Calculated properties

formula, space group, case, theory, remark, result
monoclinic zirconium oxide, -, "Ga-Sc pair (Ga(Zr)–Sc(Zr)), charge -1, spin 1/2, about C1 symmetry, nucleus: Sc with 7 O at 2.06 to 2.29 Å, part of the defect, 2.29 Å from the atom with the most spin", HSE06, "not checked against measurements; this charge is never the stable one; the sign means little, as η is near 1", e²qQ/h of ⁴⁵Sc -13.2 MHz; nuclear quadrupole coupling asymmetry η 0.94
(100)-oriented CoO with a clean surface, -, "reaction Co* + 2 H(Me2amd)(g) → Co vacancy holding 2 H + Co(Me2amd)2(g) (Me2amd = N,N'-dimethylacetamidinate) at a top Co atom (originally bonded to 5 O), in-plane supercell area: 1.42 nm2", r²SCAN+rVV10, this method missed its lab check on which materials etch; a structure isn't fully relaxed; another spin state is close in energy, energy of the overall reaction per atom removed 0.71 eV
amorphous SiO2 with 4.1 OH/nm², -, "band of the antisymmetric Si-O stretch of O bonded to two Si (one mode per cell) at the reacting site after the step O-H* + SiMe3(OMe) → O-SiMe2(OMe)* + CH4, slab model with a cell area of 1.5 nm²", r²SCAN+rVV10, "not checked against measurements; one small patch, and a learned potential made the glass; the product may have lower forms", infrared band strength per cell for out-of-plane polarisation 290 km/mol
cubic Cu (copper), "Fm-3m, no. 225", "Co impurity on the (111) surface, unreconstructed vicinal (332), close-packed B-type steps (triangular microfacet), terrace width 11.7 Å, one Co per 7.6 Å of step length, Co adatom at an hcp terrace site", PBEsol, converged only to about 0.04 eV, work function change relative to the clean surface -0.36 eV
amorphous GaZnO_x (Ga/Zn = 1/1), -, "O atom (bonded to 1 Ga and 2 Zn at 1.81 to 1.97 Å), quenched structure 3, no defects", LAK on r²SCAN geometries, "such values missed their lab check; a learned potential made the glass; the sign means little, as η is near 1", C_Q (e²qQ/h) of ¹⁷O -5.01 MHz
Ga2O3 with an amorphous structure, -, "O atom (of a hydroxyl; neighbours Ga at 1.88 Å (which has 4 O), Ga at 1.94 Å (5 O); H at 0.976 Å; 0.98 Å from the defect) at interstitial H (charge +1; as a hydroxyl; nearest metals Ga at 2.4 Å, Ga at 2.5 Å, Ga at 3.0 Å, Ga at 3.1 Å and Ga at 3.2 Å)", LAK with a full core hole on r²SCAN geometries, such values missed their lab check; a learned potential made the glass, chemical shift of the O K absorption edge onset vs. the same atom with the defect absent 2.66 eV; O K-edge XAS centroid shift vs. the same atom in the defect-free structure 1.02 eV
bare Au(111), -, "surface Au atom (bonded to 9 Au, and to Cl of the adsorbate; level with the adsorbate-free surface's top heavy atom; one of 3 alike) beside the adsorbed product of the step SiH2Cl2 → SiH2Cl* + Cl*, coverage 0.86 per nm²", r²SCAN on r²SCAN+rVV10 geometries, the real surface's full reconstruction is left out; the product may have lower forms, "ground-state partial charge on Au from Bader analysis 0.08 e; Bader charge on core-ionised Au, counting the hole's positive charge 0.41 e"
gas-phase protolysis Cu(hfac)(vtms) + H2O2 → Cu(vtms)(OOH) + Hhfac, -, "Hhfac: hexafluoroacetylacetone (enol), hfac: hexafluoroacetylacetonate, vtms: vinyltrimethylsilane, SiC5H12", r²SCAN-D4//ωB97X-D3(BJ), the same calculation in ωB97M-V missed its lab check on transition metals' reaction enthalpies, ΔH_rxn at 298 K 120.7 kJ/mol
bare InN(10-10) surface, -, "neutral Ca atom on In's site, 1.61 nm² simulation cell", HSE06-D3(BJ)//r²SCAN+rVV10, r2SCAN+rVV10 missed its lab check; may include the trapping of the dopant's carrier, "energy change on moving the atom from the sixth layer to the top layer -1.99 eV; E(layer 2) − E(layer 6) -0.51 eV; subsurface segregation energy from layer 6 to layer 3, negative if favored -0.71 eV; segregation energy from layer 6 to layer 4, negative if favorable -0.51 eV"
In2O3 with an amorphous structure, -, "O atom (bonded to 3 In at 2.05 to 2.15 Å), quenched structure 6, no defects", r²SCAN with semicore states, such values missed their lab check; a learned potential made the glass, C_Q (e²qQ/h) of ¹⁷O 5.07 MHz
Si (elemental silicon), -, "Au-Li pair (Au(Si)–Li(i)), charge +1, spin 3/2, about C3v symmetry, nucleus: Si with 4 Si at 2.34 to 2.35 Å, 6.08 Å from the atom with the most spin, mean of 3 alike", PBEsol on HSE06 geometries, the ground state is unsure, net spin within the atom's Voronoi cell 0.031 electrons
Si3N4 on the polar faces of GaN, -, Ga atom (bonded to 1 H at 1.81 Å and 4 N at 1.97 to 2.02 Å; bonded to the added H; 4.0 Å into the GaN from the interface at the N face (000-1) of GaN) at interstitial H (charge -1; 4.7 Å into the GaN from the interface at the N face (000-1) of GaN) in a stack, PBEsol ΔSCF on HSE06 geometries, atoms' shifts narrowly missed their lab check; one small model of the interface, "ΔBE (Ga 2p, same atom, with defect minus without) -0.68 eV; Ga 2p chemical shift due to initial-state effects, relative to the same atom in the defect-free system -0.65 eV; final-state relaxation contribution to the Ga 2p BE shift vs. the same atom with no defect -0.03 eV"
H in an interstitial position in amorphous In-Ga-Sn-Zn oxide (In:Ga:Sn:Zn = 2:1:1:2), -, realization no. 4 of the 145-atom cell, HSE06, a learned potential made the glass; not checked against measurements; the RPA puts such levels lower in energy, "energy below the CB edge at which the formation energies of the most stable +1 site and the most stable -1 site cross (hydride only for charge -1) -1.14 eV; thermodynamic (+1/-1) level measured downwards from the conduction band minimum, with the site optimized separately for each charge state -0.82 eV"
rhombohedral ZnInGaO4 (IGZO), "R3m, no. 160", "N dopant on an O site (N(O)), 1 × 10²⁰ cm⁻³ defects of charge -1 on oxygen sites surrounded by 3 Ga and 1 Zn, ordered structural model, at 300 K within the RTA, phonon scattering by carriers ignored", PBEsol (partly with r²SCAN force constants) + T-matrix and Boltzmann transport, "the same calculation in r2SCAN missed its lab check on dopants that give free carriers; the defect's scattering is probably a little low; the real, disordered material conducts heat much less well", mean free path below which phonons carry 50% of the heat 160 nm
V2N, P-31m, "B trapped at a vacancy of N, the lowest of the inequivalent N sites, B next to 6 V", r2SCAN, -, nearest B–V separation 2.05 Å; d(B–V_N) with the vacancy at the nearest ideal N site 0.00 Å
AlClF2 adsorbed on Al/Ru-terminated RuAl(110), -, -, RPBE//rev-vdW-DF2, "the same calculation in rev-vdW-DF2 missed its lab check on binding energies; some starts fell apart, so it may be short-lived", Gibbs adsorption energy within the harmonic approximation at 200 °C and 10 Pa 0.12 eV; Gibbs adsorption energy within the harmonic approximation at 300 °C and 10 Pa 0.37 eV; Gibbs adsorption energy within the harmonic approximation at 400 °C and 10 Pa 0.63 eV
cubic InAs (indium(III) arsenide), "F-43m, no. 216", equitriaxial tensile stress state, r2SCAN, -, stored elastic energy at 0.8% mean normal strain 2.9 meV/atom; stored elastic energy at 2% mean normal strain 17.1 meV/atom; stored elastic energy at 4% mean normal strain 63.7 meV/atom; stored elastic energy at 6% mean normal strain 133.5 meV/atom; stored elastic energy at 8% mean normal strain 221.1 meV/atom; stored elastic energy at 10% mean normal strain 322.4 meV/atom
amorphous phase of In-Ga-Zn-O with 1:4:1 cation stoichiometry, -, "O atom (of a hydroxyl; neighbours Zn at 2.01 Å (which has 4 O), In at 2.27 Å (5 O), In at 2.62 Å (7 O); H at 0.970 Å; 0.97 Å from the defect) at interstitial H (charge +1; as a hydroxyl; nearest metals Zn at 2.4 Å, In at 2.7 Å, In at 2.8 Å, Zn at 2.9 Å and Ga at 3.2 Å)", r²SCAN ΔSCF, "a learned potential made the glass; without the cell's charged background, about 0.2 eV higher per unit of positive charge", ΔEB(O 1s) with respect to the pristine-film O average 1.83 eV
one Si atom on free-standing graphene with a divacancy rebuilt as three pentagons and three heptagons, -, -, r²SCAN+rVV10, barely checked against measurements, "atomic binding energy at the strongest binding site (free-atom reference, exothermic positive) 3.19 eV; ΔE_trap at the deepest site (relative to a pristine-sheet adatom, negative if trapped) -2.62 eV"
"HfO2:(Mg,W) in the polar Pca2₁ phase, on 3.12% and 3.12% of cation sites respectively", -, "σ = 0, single SQS configuration, Hf30MgWO64", PBEsol, not checked against measurements, theoretical bandgap (counting any defect levels) 2.4 eV
zincblende SiGe, "F-43m, no. 216", "vacancy-O pair (V(Ge)–O(i)), chemically ordered alloy, total spin moment of 0 μ_B in the 0 charge state and 1 μ_B in the -1 charge state, with the -1 state in a metastable geometry", HISS, "such barriers missed their lab check, and real ones can be far lower", "electron capture barrier from Marcus theory (initial charge state 0) 0.23 eV; classical hole capture barrier at charge -1 from the configuration coordinate diagram 1.64 eV; Eb (Marcus), hole capture, q = -1 0.47 eV"
gas-phase conversion of Mo(NH2)Cl3 to Mo(NH2)2Cl2 via protonolysis by NH3 with release of HCl, -, -, collision-limit rate theory on PBE0-D3(BJ)//ωB97X-D3(BJ), "the same calculation in ωB97M-V missed its lab check on rates; no saddle was found, and the real rate may be far lower; the pair may be trapped as a complex", log10 of an upper limit on the rate constant (cm³ molecule⁻¹ s⁻¹) at 100 °C in the high-pressure limit -17.8; log10 of an upper limit on the rate constant (cm³ molecule⁻¹ s⁻¹) at 200 °C in the high-pressure limit -16.0; log10 of an upper limit on the rate constant (cm³ molecule⁻¹ s⁻¹) at 300 °C in the high-pressure limit -14.8; log10 of an upper limit on the rate constant (cm³ molecule⁻¹ s⁻¹) at 400 °C in the high-pressure limit -13.9
Y monomer on W(100), -, -, r²SCAN+rVV10, this method missed its lab check on barriers; the program warned about an electronic state; the slab's magnetism may be an artefact, hopping diffusion barrier E_hop along the lowest-barrier direction 0.718 eV; adatom migration barrier for hopping in the second most favorable direction 1.053 eV
a shorted capacitor of polar (Pca21) ZrO2 (001) between Ti-ended TiN(111) electrodes, -, "8 cation planes thick, rock-salt TiN strained to fit the film, abrupt single-domain model, polarization counted from cubic fluorite, with 1/2 O added and 1/2 H added for each outermost cation at its top interface", LDA on r²SCAN+rVV10 geometries, "not checked against measurements; a band edge is near the Fermi level in r2SCAN+rVV10, so carriers may spill into the film; electrons in the film probably pin an interface's barrier", "average electron barrier of the two contacts, poled up minus poled down 0.19 eV"
6-layer stack of BN in Ab Bc Ab Bc Ca Bc stacking, -, "stacking sequence read from the bottom up, capital letters denote anions", LDA, not checked against measurements, interplanar spacing across the van der Waals gap between layers 1 and 2 from the bottom 3.226 Å; interplanar spacing across the van der Waals gap between layers 2 and 3 from the bottom 3.228 Å; interplanar spacing across the van der Waals gap between layers 3 and 4 from the bottom 3.229 Å; interplanar spacing across the van der Waals gap between layers 4 and 5 from the bottom 3.232 Å; interplanar spacing across the van der Waals gap between layers 5 and 6 from the bottom 3.226 Å
interstitial potassium close to the interface of SiO2 with the (001) face of silicon (model 2), -, "0.4 Å into the amorphous SiO2 from interface 1, bonded to 6 O at charge +1, Fermi level at the VBM of Si, against bcc K", r2SCAN, one site in one model; not checked against measurements, E_f (q = +1) -2.04 eV
La-doped antipolar orthorhombic Pbca Hf0.5Zr0.5O2 with 12.5% La on the cation sites and 3.12% charge-compensating O vacancies on the O sites, -, "in-plane cell vectors of the polar phase's (001) plane scaled by +2% biaxial strain, own orientation of lowest energy, one special quasi-random Hf14Zr14La4O62 cell", r²SCAN+rVV10, -, unit-cell volume per cation site 35.24 Å^3; average biaxial film stress σf (compressive negative) 5.3 GPa
"Zn-doped GaP (F-43m, 6.25% of Ga sites substituted, 1.5×10²¹ cm⁻³)", -, "periodic charge-neutral doping, pristine r2SCAN lattice constants, SOC not included", HSE06 on r²SCAN geometries, not checked against measurements, Fermi level position below the valence band maximum 0.321 eV; depth of the Fermi level below the CBM 2.538 eV
a single Ir adatom at an A step (with a square microfacet) of Hf(0001), -, -, RPBE, the same calculation in r2SCAN+rVV10 missed its lab check on barriers; the slab's magnetism may be an artefact, "hopping activation energy on the upper side of the step, on the terrace 0.427 eV; step-edge crossing barrier for a downward hop, referenced to the adatom at the upper edge 0.871 eV; additional step-edge barrier for hopping down, taken as descent saddle energy minus terrace saddle energy 0.421 eV; step-descent barrier by exchange, from the upper step edge 0.795 eV; ES barrier for descent by exchange, E_saddle(step) − E_saddle(terrace) 0.345 eV"
hydroxylated α-Al2O3(0001) slab bearing 15.3 bridging OH per square nanometer of surface, -, "band of the O-H stretch of hydrogen-bonded OH bonded to two Al (2 modes per cell) at the reacting site before the step O-H* + (O)2MoF4* → (O)3MoF3* + HF (earlier: MoF6 binds at O-H and loses F as HF, then the grafted group loses F as HF to another O-H), slab model with a cell area of 1.4 nm²", rev-vdW-DF2, such values missed their lab check in r2SCAN+rVV10, intensity-weighted mean harmonic frequency 3496 cm-1
amorphous phase of In-Ga-Zn-O with 1:1:2 cation stoichiometry, -, "O atom (bonded to 1 Ga and 3 Zn; 2.98 Å from the defect) at an O vacancy (charge 0; the missing O was bonded to 1 Ga and 3 Zn; nearest metals Ga at 1.4 Å, Zn at 1.7 Å, Zn at 1.7 Å, Zn at 2.3 Å and Zn at 3.3 Å)", r2SCAN, not checked against measurements; a learned potential made the glass; with the core hole its sign may differ, initial-state contribution to the O 1s binding energy shift from the average over O atoms in the defect-free film 0.61 eV; initial-state chemical shift of the O 1s XPS binding energy from the same atom's defect-free value 0.07 eV
the reactant complex of the gas-phase ligand exchange NbCp(CO)4 + AlCl3 → NbCl(CO)4 + AlCpCl2, -, singlet, PBE0-D3(BJ)//ωB97X-D3(BJ), not checked against measurements, enthalpy change from the free reactants at 298 K -72.9 kJ/mol